First-principles data

| Compound | System | Method | Remark | Energy of the heaped or upright form less the flat-lying form [eV] |
|---|---|---|---|---|
| Zn_4/(2×1)-O/W(110) (θ_O = 0.5 ML, O at 3-fold hollow sites) | without surface reaction | DFT (PBEsol) | the same calculation in r2SCAN+rVV10 missed its lab check; a larger cell may hold a lower, longer shape; the flat form isn't level | 0.34 |
| 2-atom Ag nanocluster on β-Si3N4(10-10) whose surface holds 4.5 NH2 and 4.5 NH per nm² | without surface reaction | DFT (PBEsol) | the same calculation in r2SCAN+rVV10 missed its lab check; may include a change of the surface itself | 0.45 |
| a 5-atom Re cluster on monolayer h-BN | unreacted with the surface | DFT (PBEsol) | the same calculation in r2SCAN+rVV10 missed its lab check; the flat form may be barely stable, or a saddle | -2.59 |
| Mg_4 on clean Ge(100)-p(2×2) with buckled dimers | without surface reaction | r²SCAN+rVV10 | this method missed its lab check; an atom lies within the surface; may include a change of the surface itself; the flat form isn't level | 1.02 |